Simulation summary

Crystal; Theory; Remark; RI; Birefringence magnitude; experiment
β-CrK2O4; revPBE+D3; of the electrons alone, at long wavelengths; 1.64; 0.0164; refractive index = 1.722 (tarapacaite, α, orthorhombic, single crystal, at 589 nm)